{"formula": "MoReSe4", "case": "sheet, on the lattice of MoReS4", "xc": "PBE", "E_vac − EF [eV]": 4.16}